Q: What does DFT-PBEsol give for Sc<sub>2</sub>Co<sub>3</sub>Ga (R-3m, #166) (external pressure of 2.5 GPa)?
A: The lowest optical-branch frequency at the BZ center (negative for an imaginary mode) is 103.2 cm^-1.

Task: estimate the r²SCAN0 result for Ga<sub>2</sub>B<sub>2</sub>P<sub>3</sub>Sb (R3m, #160).
Answer: average volume per atom 17.3 Å^3/atom

Q: What does DFT-PBEsol give for AgAlO2 (P63/mmc) (remark: doubtful: two programs disagree under PBEsol)?
A: The c-axis lattice thermal conductivity at 300 K is 33.35 W m-1 K-1.

Q: What does DFT-HSE06 give for NbAl (Fd-3m, #227)?
A: The calculated band gap is 0.00 eV.

Q: What does DFT-PBEsol give for CaAl<sub>3</sub>Ge (Cm, #8) (cell parameters taken from CaGa<sub>3</sub>Ge)?
A: The electron-phonon interaction constant lambda is 0.433 and the electron mean free path λ (300 K) is 7.925 nm.

Task: estimate the AM05 result for YBO<sub>2</sub>Se (Cmc2<sub>1</sub>, #36).
Answer: ΔE<sub>f</sub> -2.56 eV atom⁻¹

Q: What does HISS give for LaSc<sub>2</sub>Ga<sub>3</sub> (P4/mmm, #123) (-0.8% (001) biaxial strain)?
A: The calculated band gap is 0.00 eV.

Task: estimate the PET-OMAD-S (machine-learned potential) result for chalcopyrite ZnGeSb<sub>2</sub> (I-42d, #122) (+3% (001) biaxial strain) (remark: without LO-TO splitting).
Answer: ω<sub>max</sub>(Γ) 214 cm^-1

Task: estimate the PET-MAD-S 1.6 (machine-learned potential) result for CsSrH<sub>2</sub>F (P4/mmm, #123).
Answer: average volume per atom 22.4 Å^3/atom

Task: estimate the r²SCAN+rVV10 result for HgSn2ZnTe4 (C2/m).
Answer: calculated band gap 0.00 eV

Q: What does DFT-r2SCAN give for AgCuO<sub>2</sub> (Pmmm, #47)?
A: The v<sub>t</sub> (polycrystal) is 1.364 km/s and the Debye temperature from elastic constants is 198.0 K.

Q: What does DFT-PBEsol give for ZrGeO4 (I41/amd)?
A: The Debye temperature from elastic constants is 581.4 K.

Q: What does rev-vdW-DF2 give for MgZnTh<sub>2</sub>N<sub>4</sub> (Pmm2, #25) (remark: doubtful: it includes the strain energy of another functional's geometry)?
A: The ΔE<sub>f</sub> is -1.20 eV atom⁻¹.

Task: estimate the r²SCAN+SOC result for TaNbIn (I4mm, #107).
Answer: average volume per atom 19.2 Å^3/atom

Task: estimate the DFT-r2SCAN result for TiIrZnCu (F-43m, #216).
Answer: average volume per atom 13.9 Å^3/atom

Q: What does SevenNet-0 (machine-learned potential) give for ilmenite-type calcium metaplumbate?
A: The ΔE<sub>f</sub> is -1.83 eV atom⁻¹.

Q: What does MACE-MPA-0+D3(BJ) (machine-learned potential) give for Hf<sub>2</sub>PtS<sub>6</sub> (P-3m1, #164)?
A: The ΔE<sub>f</sub> is -1.27 eV atom⁻¹.

Task: estimate the HSE06+D3(BJ) result for HfSn2S4Se2 (Cm) (-2.4% biaxial strain in the (001) plane).
Answer: calculated minimum direct band gap 1.591 eV, strain energy per atom 13.56 meV per atom and average in-plane stress (σ<sub>xx</sub> + σ<sub>yy</sub>)/2 (tensile > 0) -4.135 GPa

Q: What does optB88-vdW give for LaBiAl<sub>2</sub>O<sub>6</sub> (Imm2, #44)?
A: The ΔE<sub>f</sub> is -3.04 eV atom⁻¹.

Task: estimate the WC result for TiTaW<sub>4</sub> (Cmmm, #65).
Answer: density of states N(E) averaged over approximately E<sub>F</sub> ± 0.2 eV 0.674 states/eV per atom

Task: estimate the AM05 result for Ga<sub>3</sub>SnCN<sub>3</sub> (Pm, #6).
Answer: calculated minimum direct band gap 0.795 eV

Task: estimate the DFT-r2SCAN result for CaLaSe<sub>2</sub> (P4/mmm, #123) (remark: without LO-TO splitting).
Answer: ω<sub>max</sub>(Γ) 189 cm^-1

Task: estimate the DFT-PBEsol result for zinc oxide (P6<sub>3</sub>mc, #186) (+0.5% (11-20) biaxial strain).
Answer: strain energy per atom 0.345 meV per atom and average in-plane stress (σ<sub>xx</sub> + σ<sub>yy</sub>)/2 (tensile > 0) 0.936 GPa

Q: What does PET-MAD-S 1.6 (machine-learned potential) give for RbKTl<sub>2</sub>Br<sub>4</sub> (P2/m, #10)?
A: The ΔE<sub>f</sub> is -1.58 eV atom⁻¹.